DFT results

[BEEF-vdW] Mo2N6W (space group #21): electron band mass = 0.22 mₑ
[DFT (LDA)] AlMgS4Sc (space group #74): electron band mass = 0.38 mₑ
[DFT-PBEsol] Mg2SiTe3Se (space group Cm): electron band mass = 0.63 mₑ
[r2SCAN+rVV10] AlInN4Sc2 (space group #160): electron band mass = 0.48 mₑ
[DFT-r2SCAN] AgHgO4P (space group #7): electron band mass = 0.52 mₑ
[r2SCAN+D3(BJ)] yttrium fluoroselenide (space group #129): electron band mass = 0.39 mₑ
[DFT-PBEsol] Cd2S2Se2Ti (space group #42): electron band mass = 0.60 mₑ
[DFT-r2SCAN] Ge2SnS2Se (space group P3m1) (remark: doubtful: it relaxed to a cell whose proportions differ from the given one's by over 8%): electron band mass = 0.23 mₑ
[BLYP+D3(BJ)] ordered CdSe0.125Te0.875 (space group #115): electron band mass = 0.06 mₑ
[HSE06+D3(BJ)] SiBiSe3 (space group R-3): electron band mass = 0.17 mₑ
[DFT-r2SCAN] BeTlAlSe4 (space group I-4): electron band mass = 0.17 mₑ
[TM] O6PbSnY2 (space group #148): electron band mass = 1.15 mₑ